First-principles data

r2SCAN with half a core hole gives an O atom (of a hydroxyl; neighbours Zn at 2.05 Å (which has 5 O), In at 2.21 Å (5 O), In at 2.37 Å (6 O); H at 0.981 Å; 0.98 Å from the defect) at interstitial H (charge +1; as a hydroxyl; nearest metals In at 2.6 Å, In at 2.6 Å, Zn at 2.8 Å, In at 2.8 Å and Zn at 3.0 Å) in amorphous InGaZnO4 of low density (4.75 g/cm³) (1 eV broadening, energy scale calibrated to ZnO's measured peak) (remark: such values missed their lab check; a learned potential made the glass) an oxygen K-edge XAS onset (0.25 Mb cross-section threshold) of 533.25 eV, an O K-edge XAS centroid (528–548 eV) of 539.89 eV, an O K-edge XANES peak energy (peak 1 of 3) of 536.5 eV, a hν at the 2nd of 3 O K-edge absorption maxima of 539.5 eV and an O K-edge XAS peak energy E$_{peak}$ (3rd of 3) of 545.8 eV.